First-principles data

Compound & Symmetry & System & Theory & Remark & Result \\
\hline
diamond cubic Si & Fd-3m, #227 & O in an interstitial position neighboring a Zn substitutional (O_{i}–Zn_{Si}), charge -1, spin 1/2, about Cs symmetry, nucleus: Si with 4 Si at 2.36 to 2.37 Å, 5.56 Å from the atom with the most spin & r²SCAN on HSE06 geometries & the isotropic part lacks core polarization & ²⁹Si isotropic hyperfine coupling constant -41.1 MHz; ²⁹Si anisotropic HFCC A_aniso (A∥ = A_iso + 2A_aniso) -5.66 MHz \\
wurtzite GaN & - & nitrogen–gallium divacancy (V_{N}–V_{Ga}), net spin 1 μB at charge +1 and 0 μB at charge 0 & r²SCAN + one-dimensional multiphonon theory with HSE06 coupling & other routes probably dominate; depends on where the coupling is taken; such values missed their lab check badly, and real capture can be far faster & direct multiphonon electron capture cross-section at 300 K, charge state +1 2.9e-20 cm² \\
methylated amorphous SiO2 with 2.8 Si-CH3/nm² and 1.4 OH/nm² (model of SiOCH) & - & reaction Ru(PhEt)(Et-chd) → Ru(PhEt)* + Et-chd (Ru(PhEt)(Et-chd) = (1-ethyl-1,4-cyclohexadiene)(ethylbenzene)ruthenium) at a full inhibitor layer of (dimethylamino)trimethylsilane (bound by SiMe3(NMe2) + H* → SiC3H9* + C2H7N; 0.7 per nm²), 1.45 nm² cell, gas at 10 Pa & transition-state theory on HSE06-D3(BJ)//r²SCAN+rVV10 & not checked against measurements; crowded by its periodic images; no saddle was found; one patch of a glass that a learned potential made; the products lie above the transition state; the slab may have a lower form; with estimated vibrations & log10 of the site-normalised net rate (s⁻¹) at 150 °C, parallel reactions not considered -36.6; log10 of the site-normalised net rate (s⁻¹) at 250 °C, parallel reactions not considered -29.6; log10 of the site-normalised net rate (s⁻¹) at 350 °C, parallel reactions not considered -24.8 \\
F_Mo in MoSi2(112) (tetragonal, Si-terminated, site depth 3.1 Å) & - & F relaxes off the site & r²SCAN+rVV10 on rescaled rev-vdW-DF2 geometries & the same calculation in rev-vdW-DF2 missed its lab check on pure metals & ΔE for host + HF(g) → host with F replacing one Mo + ½ H2(g) + Mo(s) 3.71 eV; energy change on moving the impurity to this site from an equivalent site 5.0 Å below the surface -0.80 eV \\
SiMe3(NHSiMe3) adsorbed on β-Si3N4(0001) with 6.0 NH2 and 6.0 NH per nm² & - & coverage 0.67 per nm², intact & r²SCAN+rVV10 & not checked against measurements & adsorption energy, defined as E(adsorbate/surface) − E(surface) − E(free adsorbate) -0.64 eV \\
strontium-doped tetragonal Hf0.5Zr0.5O2 (space group P42/nmc) with Sr on 3.12% of its cation sites and compensating vacancies on 1.56% of its O sites & - & clamped to the polar phase's (001) plane at -3% biaxial strain, in its own lowest orientation, one quasi-random Zr16Hf15SrO63 cell & PBEsol & not checked against measurements & shortest edge length of the pseudo-cubic unit cell 4.889 Å; intermediate pseudocubic lattice parameter 5.095 Å; max(apc, bpc, cpc) 5.230 Å \\
B-O bond-breaking reaction of water with the borosilicate glass model B(OH)F-OSi(OH)3 in aqueous solution & - & 3 further explicit waters, in pure water, associative path & ωB97M-V/C-PCM//B3LYP-D4 & this method missed its lab check; the change with temperature is unreliable & common logarithm of the transition-state theory (TST) rate per bond per second in pure water at 80 °C 6.9; common logarithm of the transition-state theory (TST) rate per bond per second in pure water at 160 °C 6.4 \\
reaction Co(acac)3(g) + 2 SiH3N(CH3)2(g) → CoSi2(s) + 2 HN(CH3)2(g) + 2 CH3CCH(g) + 3 CH2CO(g) + 3 CO(g) + 11/2 H2(g) & - & acac: acetylacetonate & ωB97M(2) with measured sublimation enthalpies and rev-vdW-DF2's formation energy of the solid & the same calculation in ωB97M-V missed its lab check & enthalpy of reaction at 298 K 10.58 eV \\
vacancy-compensated Co-doped ZrO2 (monoclinic, P21/c) with 3.12% Co on cation sites and 1.56% vacancies on O sites & - & stress-free, one quasi-random Zr31CoO63 cell & r²SCAN+rVV10 & - & ECN(Co) 5.7; mean Co bond length 2.121 Å; ECN(Zr) 6.7; mean Zr bond length 2.138 Å; ECN(O) 3.4; mean O bond length 2.139 Å \\
the gas-phase ion-pair formation e⁻ + AlH2Cl → AlH2⁺ + Cl⁻ + e⁻ & - & - & r²SCAN-D4//ωB97X-D3(BJ) & not checked against measurements & minimum energy thermochemically required for the reaction at 0 K 8.77 eV \\
Ge(100)-(2×1)-H phase with all dimers doubly occupied as H–Ge–Ge–H & - & band of the umbrella of CH3 bonded to Si (3 modes per cell) at the reacting site after the step Ge-H* + SiMe3(NMe2) → Ge-SiMe3* + HNMe2, 1.3 nm² cell & PBEsol & not checked against measurements; the product may have lower forms; rough, from few k-points & IR intensity per cell summed over both in-plane directions 52 km/mol \\
first transition state in the aqueous cleavage of the Si-Si bond of SiH2(OH)-SiH2SiH3 (a cluster model of silicon) by F⁻ & - & 3 further explicit waters, etchant at 1 mol/L, associative path; at this point: Si-F forms & ωB97M-V/SMD//B3LYP-D4 & - & Si–Si(leaving group) Wiberg bond index 0.94; IAO partial charge of the central Si 0.90 e; intrinsic atomic orbital (IAO) charge of the departing silicon 0.15 e; forming-bond Si–F Wiberg index 0.13 \\